DFT results

We ran r²SCAN on HgK2F2 (P4/nmm) and found that its density is 4.75 g/cm³, its energy above competing phases is 52 meV/atom and its cohesive energy is 3.08 eV/atom.